Relaxed structures from a DFT study of these cases:
- the reaction C3H4F3S* → C3H3F3 + S* + H* at a full inhibitor layer of CF3C2H4SH (bound by CF3C2H4SH + OH* → C3H4SF3* + H2O; 3.3 per nm²) on amorphous HfO2 with 6.7 OH per nm²
- the reaction C3H4F3S* + H* → CF3C2H4SH at a full inhibitor layer of CF3C2H4SH (bound by CF3C2H4SH + OH* → C3H4SF3* + H2O; 3.3 per nm²) on amorphous HfO2 with 6.7 OH per nm²

They can include metastable forms and reference structures, such as a clean host or a free molecule. Learned potentials proposed many of the starting structures, and made any amorphous part.

A slab (C12F12H26Hf28O59S4), relaxed in r2SCAN+rVV10 with the first 49 atoms held:
141
Lattice="11.0452 0 0 -0.3012 10.8186 0 0 0 32.5" pbc="T T F"
H 3.936 6.808 6
O 4.147 7.473 6.655
H 0.503 1.544 7.021
H 2.618 3.776 7.005
O 1.034 0.885 7.479
O 1.971 3.436 7.627
H 6.892 8.544 7.691
O 1.544 9.102 7.869
O 9.528 8.735 8.066
Hf 3.057 7.979 8.209
H 4.377 10.627 8.22
O 2.018 6.307 8.3
O 4.565 9.685 8.312
O 6.901 8.257 8.61
Hf -0.088 9.996 8.559
O 10.165 4.413 8.75
Hf 2.333 1.742 8.914
O 4.261 1.958 8.916
Hf 1.026 4.792 8.981
H 6.879 6.044 8.958
O 9.872 0.572 9.287
O 6.962 5.309 9.578
O 7.571 2.533 9.751
Hf 8.725 8.243 9.782
O 1.72 0.124 9.932
Hf 5.617 9.168 10.042
O 1.548 3.061 10.13
Hf 8.717 4.309 10.109
O 3.958 7.954 10.117
Hf 5.618 2.347 10.356
O 9.403 6.454 10.389
O 10.53 9.066 10.431
O 5.564 0.263 10.567
Hf 8.797 1.012 10.78
O 7.66 9.826 10.836
O 0.983 5.385 10.872
O 5.046 4.194 10.951
O 6.887 7.56 10.973
O 9.74 2.813 11.216
Hf 6.206 5.764 11.69
O 1.466 8.172 11.661
Hf 0.733 10.249 11.7
Hf -0.152 6.857 11.828
Hf 0.517 3.438 11.92
O 7.726 4.499 11.956
O 4.279 2.079 12.061
O 6.846 1.814 12.203
Hf 3.387 7.977 12.179
O 5.192 9.052 12.168
O 9.97 0.186 12.257
O 1.008 1.497 12.353
O 4.175 6.151 12.357
O 10.276 5.033 12.604
O 2.803 10.185 12.593
Hf 5.132 0.316 12.681
Hf 7.375 8.715 12.739
Hf 4.02 3.963 12.799
O 9.393 8.114 12.8
O 2.04 4.141 13.187
O 6.813 6.872 13.401
O 6.658 10.449 13.549
Hf 7.374 3.187 13.599
O 5.77 4.396 13.612
O 0.425 9.885 13.708
O 0.401 6.843 13.905
Hf 10.775 1.071 13.986
O -0.023 3.14 14.237
O 8.836 1.8 14.274
O 3.043 8.066 14.266
O 3.785 2.775 14.532
O 4.418 0.154 14.648
Hf 10.281 5.116 14.584
Hf 10.128 8.608 14.741
Hf 2.223 10.083 14.736
O 8.28 4.74 14.814
O 7.897 8.697 14.918
O 1.572 1.15 15.046
O 6.456 1.94 15.051
Hf 1.923 3.31 15.147
Hf 7.884 0.268 15.156
H 4.901 7.547 15.214
Hf 7.505 6.657 15.268
O 9.571 10.534 15.328
O 3.303 5.211 15.448
Hf 1.891 6.821 15.404
O 9.522 6.823 15.601
O 0.823 5.03 15.847
O 0.913 8.589 15.829
O 5.485 7.1 15.854
Hf 4.614 1.711 15.995
O 2.841 2.64 16.92
O 5.298 3.598 16.859
H 6.261 3.567 16.866
Hf 4.516 5.553 16.942
H 7.988 3.804 17.125
F 10.256 2.82 17.156
O 3.027 7.1 17.166
S 3.09 10.413 17.238
H 1.159 0.448 17.442
S 6.765 0.541 17.418
H 3.151 8.005 17.504
H 2.93 3.191 17.731
S 7.078 5.952 17.744
H 9.931 5.33 17.756
H 5.722 9.102 17.758
C 7.988 4.396 18.046
H 0.898 8.793 18.124
C 1.865 0.025 18.157
C 6.358 9.78 18.327
C 10.205 3.345 18.421
C 9.437 4.64 18.445
H 7.364 9.361 18.385
F 9.792 10.241 18.38
F 0.436 3.501 18.814
H 7.457 3.847 18.824
C 0.984 9.611 18.841
H 2.12 0.8 18.879
S 3.647 4.703 19.14
H 1.469 5.735 19.146
F 9.656 2.405 19.199
H 9.509 5.06 19.449
C 10.643 9.861 19.368
H 4.817 10.507 19.65
F 4.764 7.878 19.722
H 1.601 9.283 19.68
C 5.787 10.01 19.716
C 2.346 5.805 19.79
H 2.709 6.829 19.766
F 10.114 8.753 19.921
F 10.91 0.011 20.302
H 6.453 10.626 20.322
C 5.575 8.708 20.437
F 6.719 8.041 20.648
F 10.807 6.155 21.118
C 2.006 5.404 21.217
H 1.657 4.371 21.265
F 4.982 8.885 21.629
C 0.927 6.274 21.799
F 1.257 7.584 21.769
H 2.883 5.494 21.861
F 0.665 5.961 23.078

A slab (C9F9H21Hf28O59S3), relaxed in r2SCAN+rVV10 with the first 49 atoms held:
129
Lattice="11.0452 0 0 -0.3012 10.8186 0 0 0 32.5" pbc="T T F"
H 3.936 6.808 6
O 4.147 7.473 6.655
H 0.503 1.544 7.021
H 2.618 3.776 7.005
O 1.034 0.885 7.479
O 1.971 3.436 7.627
H 6.892 8.544 7.691
O 1.544 9.102 7.869
O 9.528 8.735 8.066
Hf 3.057 7.979 8.209
H 4.377 10.627 8.22
O 2.018 6.307 8.3
O 4.565 9.685 8.312
O 6.901 8.257 8.61
Hf -0.088 9.996 8.559
O 10.165 4.413 8.75
Hf 2.333 1.742 8.914
O 4.261 1.958 8.916
Hf 1.026 4.792 8.981
H 6.879 6.044 8.958
O 9.872 0.572 9.287
O 6.962 5.309 9.578
O 7.571 2.533 9.751
Hf 8.725 8.243 9.782
O 1.72 0.124 9.932
Hf 5.617 9.168 10.042
O 1.548 3.061 10.13
Hf 8.717 4.309 10.109
O 3.958 7.954 10.117
Hf 5.618 2.347 10.356
O 9.403 6.454 10.389
O 10.53 9.066 10.431
O 5.564 0.263 10.567
Hf 8.797 1.012 10.78
O 7.66 9.826 10.836
O 0.983 5.385 10.872
O 5.046 4.194 10.951
O 6.887 7.56 10.973
O 9.74 2.813 11.216
Hf 6.206 5.764 11.69
O 1.466 8.172 11.661
Hf 0.733 10.249 11.7
Hf -0.152 6.857 11.828
Hf 0.517 3.438 11.92
O 7.726 4.499 11.956
O 4.279 2.079 12.061
O 6.846 1.814 12.203
Hf 3.387 7.977 12.179
O 5.192 9.052 12.168
O 9.958 0.197 12.264
O 1.005 1.489 12.362
O 4.189 6.156 12.356
O 10.284 5.027 12.609
O 2.793 10.189 12.608
Hf 5.13 0.324 12.695
Hf 7.387 8.712 12.739
Hf 4.026 3.982 12.803
O 9.394 8.125 12.798
O 2.038 4.112 13.165
O 6.85 6.86 13.382
Hf 7.422 3.197 13.571
O 5.795 4.373 13.604
O 6.654 10.449 13.564
O 0.408 9.886 13.685
O 0.377 6.865 13.915
Hf 10.777 1.069 14.005
O 8.837 1.781 14.3
O -0.009 3.136 14.253
O 3.061 8.061 14.26
O 3.789 2.738 14.476
Hf 10.318 5.142 14.597
O 4.381 0.12 14.724
Hf 2.191 10.055 14.68
O 8.304 4.741 14.815
Hf 10.151 8.589 14.752
O 7.894 8.689 14.919
O 6.484 1.943 15.023
H 4.911 7.396 15.03
O 1.59 1.116 15.069
Hf 1.939 3.324 15.135
Hf 7.869 0.241 15.175
O 3.313 5.141 15.314
Hf 7.521 6.642 15.262
O 9.561 10.519 15.338
Hf 1.962 6.823 15.512
O 9.538 6.827 15.635
O 5.489 7.009 15.714
O 0.971 8.669 15.804
Hf 4.684 1.79 15.927
O 0.851 5.024 15.856
H 6.316 3.684 16.61
O 5.368 3.619 16.763
H 5.158 9.039 16.818
O 2.931 2.606 16.905
Hf 4.449 5.592 16.896
H 8.01 3.885 17.149
O 3.058 6.982 17.124
F 3.051 10.427 17.093
F 10.237 2.92 17.154
S 6.497 0.309 17.417
H 2.988 3.166 17.715
H 9.931 5.442 17.774
S 7.054 6.018 17.765
C 5.522 9.453 17.755
C 8.001 4.478 18.067
H 6.348 8.832 18.101
C 10.236 3.456 18.418
C 9.449 4.741 18.459
C 3.214 10.255 18.494
F 0.469 3.628 18.762
H 7.485 3.911 18.841
C 4.416 9.402 18.8
H 4.058 8.371 18.859
F 2.073 9.76 18.931
F 3.629 0.691 18.95
F 9.716 2.511 19.22
H 5.233 3.019 19.182
S 3.618 4.836 19.165
H 9.526 5.152 19.467
H 4.772 9.715 19.783
C 4.865 3.733 19.92
H 5.705 4.347 20.251
H 3.406 2.401 20.809
F 5.731 1.142 20.908
C 4.265 3 21.112
C 5.259 2.08 21.765
H 3.926 3.706 21.873
F 6.337 2.742 22.234
F 4.719 1.416 22.804

A slab (C9F9H23Hf28O59S4), relaxed in r2SCAN+rVV10 with the first 49 atoms held:
132
Lattice="11.0452 0 0 -0.3012 10.8186 0 0 0 32.5" pbc="T T F"
H 3.936 6.808 6
O 4.147 7.473 6.655
H 0.503 1.544 7.021
H 2.618 3.776 7.005
O 1.034 0.885 7.479
O 1.971 3.436 7.627
H 6.892 8.544 7.691
O 1.544 9.102 7.869
O 9.528 8.735 8.066
Hf 3.057 7.979 8.209
H 4.377 10.627 8.22
O 2.018 6.307 8.3
O 4.565 9.685 8.312
O 6.901 8.257 8.61
Hf -0.088 9.996 8.559
O 10.165 4.413 8.75
Hf 2.333 1.742 8.914
O 4.261 1.958 8.916
Hf 1.026 4.792 8.981
H 6.879 6.044 8.958
O 9.872 0.572 9.287
O 6.962 5.309 9.578
O 7.571 2.533 9.751
Hf 8.725 8.243 9.782
O 1.72 0.124 9.932
Hf 5.617 9.168 10.042
O 1.548 3.061 10.13
Hf 8.717 4.309 10.109
O 3.958 7.954 10.117
Hf 5.618 2.347 10.356
O 9.403 6.454 10.389
O 10.53 9.066 10.431
O 5.564 0.263 10.567
Hf 8.797 1.012 10.78
O 7.66 9.826 10.836
O 0.983 5.385 10.872
O 5.046 4.194 10.951
O 6.887 7.56 10.973
O 9.74 2.813 11.216
Hf 6.206 5.764 11.69
O 1.466 8.172 11.661
Hf 0.733 10.249 11.7
Hf -0.152 6.857 11.828
Hf 0.517 3.438 11.92
O 7.726 4.499 11.956
O 4.279 2.079 12.061
O 6.846 1.814 12.203
Hf 3.387 7.977 12.179
O 5.192 9.052 12.168
O 9.971 0.17 12.261
O 0.998 1.49 12.34
O 4.173 6.152 12.369
O 2.819 10.187 12.538
Hf 5.146 0.325 12.644
O 10.288 5.055 12.617
Hf 7.343 8.716 12.737
Hf 4.023 3.951 12.821
O 9.372 8.109 12.778
O 2.041 4.147 13.188
O 6.794 6.869 13.402
Hf 7.367 3.183 13.611
O 5.777 4.406 13.62
O 6.654 10.452 13.558
O 0.442 9.852 13.75
Hf 10.768 1.06 13.983
O 0.389 6.89 13.954
O -0.04 3.14 14.206
O 8.834 1.797 14.268
O 2.98 8.097 14.265
O 4.421 0.269 14.544
O 3.791 2.789 14.559
Hf 10.285 5.118 14.595
Hf 10.041 8.6 14.692
Hf 2.312 10.165 14.723
O 8.284 4.725 14.815
O 7.883 8.677 14.894
O 1.564 1.184 14.992
O 6.471 1.958 15.086
Hf 1.921 3.262 15.14
Hf 7.858 0.298 15.164
Hf 7.482 6.621 15.264
H 4.921 7.631 15.341
O 9.547 10.522 15.336
O 3.344 5.234 15.429
Hf 1.964 6.736 15.386
O 9.486 6.821 15.596
O 0.837 5.01 15.837
O 5.503 7.111 15.921
O 0.807 8.505 15.997
Hf 4.591 1.659 16.055
H 6.232 3.537 16.82
O 2.824 2.649 16.914
O 5.272 3.575 16.896
H 0.942 8.941 16.854
Hf 4.526 5.536 16.984
F 10.274 2.819 17.076
H 7.982 3.74 17.102
O 3.026 7.112 17.141
S 3.057 10.36 17.094
S 6.747 0.555 17.439
H 3.186 8.053 17.384
S 7.082 5.885 17.744
H 5.691 9.121 17.699
H 2.869 3.136 17.764
H 9.91 5.291 17.788
C 7.979 4.319 18.03
C 6.283 9.788 18.323
C 10.221 3.288 18.363
C 9.424 4.563 18.444
H 7.284 9.374 18.455
F 0.446 3.464 18.757
H 7.442 3.76 18.796
F 9.698 2.3 19.101
S 3.588 4.729 19.15
H 1.443 5.817 19.056
H 9.489 4.941 19.464
H 4.6 10.409 19.512
F 4.788 7.777 19.627
C 5.6 9.996 19.664
C 2.281 5.852 19.752
H 2.67 6.866 19.774
H 6.169 10.672 20.304
C 5.449 8.69 20.39
F 6.635 8.137 20.704
F 10.727 6.377 20.912
H 1.43 4.415 21.138
C 1.842 5.426 21.144
F 4.751 8.819 21.528
C 0.791 6.348 21.697
H 2.685 5.442 21.838
F 1.223 7.618 21.792
F 0.387 5.97 22.922
